Computed values

Br6 Ge1 Mn2 [C2/m], sheet, 1 layer
functional: r2SCAN+SOC
ionization potential: 6.50 eV

Mn3 O6 Re1 [P2$_{1}$/c], (010)-oriented surface, 5.2 Å film
functional: HSEsol
remark: not the ground state; doubtful: this k-mesh is coarse for a metal
electron affinity: 4.16 eV

HfRh6Sb [P4/mmm], Cu substituting for Rh (site 2 of 2), 1 in 24
functional: r2SCAN meta-GGA
lattice constant a: 5.524 Å
lattice constant c: 3.940 Å
mean distance from the doped site to its 12 nearest neighbours: 2.765 Å
change in volume per atom: -0.254 %

Al1 N2 Ti1 [I-42d], point defect Ga$_\text{Al}$, 1 in 8
functional: r2SCAN meta-GGA
lattice constant a: 4.528 Å
lattice constant c: 8.873 Å
mean distance from the doped site to its 4 nearest neighbours: 1.960 Å
change in volume per atom: 0.655 %

Ag2 Ba1 F2 Sr1 Te2 [P4mm], point defect Y$_\text{Sr}$, 1 in 4
functional: r2SCAN meta-GGA
lattice constant a: 4.407 Å
lattice constant c: 9.794 Å
mean distance from the doped site to its 4 nearest neighbours: 2.264 Å
change in volume per atom: -0.622 %

Ni2 Se3 [R-3c], (10-11)-oriented surface, 10.0 Å film
functional: r2SCAN+rVV10
work function: 5.42 eV

Mo1 O4 P1 [Cmcm], point defect Mn$_\text{Mo}$, 1 in 8
functional: DFT (PBEsol)
remark: not the ground state
net spin moment of the cell: 25 μB
largest spin moment on one atom: 4.189 μB

Cd2 S1 Se4 Zn3 [R3m], point defect Ga$_\text{Cd}$ (next to 3 S and 1 Se), 1 in 8
functional: DFT-LDA
remark: doubtful: it includes the strain energy of another functional's geometry
substitution energy: 0.74 eV

Hf2 Mg1 O5 [Cmcm]
functional: HSE06@PBE
computed band gap: 6.55 eV

Ru3Co2Ni2 [R-3m], (10-11) surface, 8.9 Å film
functional: DFT (PBEsol)
density of states within about 0.2 eV of the Fermi level: 1.647 states/eV per atom
spin polarisation near the Fermi level: -15.10 %
largest spin moment on one atom: 1.529 μB

S4 Sb1 V1 [P2/m], sheet, 3 layers
functional: r2SCAN+D3(BJ)
work function: 5.76 eV

Al5 Co2 Ir2 Pt1 [C2/m], point defect Pt$_\text{Ir}$ (q = 0), 30-atom cell, from the pure elements
functional: r2SCAN+SOC
remark: doubtful: it includes the strain energy of another functional's geometry
defect formation energy: 0.01 eV